Calculated properties

Compound & Space group & System & Theory & Remark & Result & lab value \\
\hline
Zn2VO4 & Fd-3m & - & r²SCAN & - & formation enthalpy -2.01 eV/atom & - \\
SrBi2O6 & P-31m & Co_Bi center, 1 of 6 replaced & HSE & - & calculated maximum gap around the Fermi energy 2.211 eV; calculated occupied-unoccupied gap 2.211 eV; net μ_spin per cell 2 μB; largest on-site spin moment 1.721 μB & undoped SrBi2O6 (P-31m): optical gap 2.0 eV (diffuse reflectance) \\
NbPtAu & Cmcm & (001) surface plane, 11.6 Å thick film & r²SCAN & - & average nearest-neighbor distance 2.776 angstrom; geometric slab thickness excluding atomic radii 9.899 angstrom; smallest interatomic separation 2.731 angstrom & - \\
PbTe2 & Pa-3 & (001) surface plane, 3.8 Å thick film & r2SCAN+rVV10 & doubtful & E_vac − EF 4.05 eV & - \\
Mg3Zn2 & Immm & - & r2SCAN+D3(BJ) & - & density of states N(E) averaged over approximately EF ± 0.2 eV 0.282 states/eV per atom & - \\
HfZr7Au8In4 & Amm2 & - & r2SCAN+rVV10 & - & density of states N(E) averaged over approximately EF ± 0.4 eV 0.543 states/eV per atom; E_mix (ref. Hf2Au2In and Zr2Au2In, both P42/mnm) 0.192 meV/atom & - \\
Pb4SnS5 & I4/m & (110) surface plane, 13.1 Å thick film & r²SCAN & - & γ_surf 0.26 J/m^2 & - \\
Mg2Cd2HgTe5 & Imm2 & - & GGA-PBEsol & - & formation enthalpy -0.50 eV/atom & - \\
Ga6Al2As7Sb & Pmm2 & S substituting for As (site 3 of 4), 1 in 14 & mBEEF & doubtful: it includes the strain energy of another functional's geometry & substitution energy 0.67 eV & - \\
MnFe3Co & Imm2 & (100) surface, 3.6 Å film & MEAM (force field) & - & γ_surf 2.18 J/m^2 & - \\
palmierite-type Sr3V2O8 & - & Al_V center, with 12.5% aluminum & r²SCAN & - & net μ_spin per cell 2 μB & - \\
MnCo5Ga4 & P4/mmm & (110) surface plane, 6.0 Å thick film & r²SCAN & doubtful: the cell isn't fully relaxed & net spin moment 0.81 μB/atom & - \\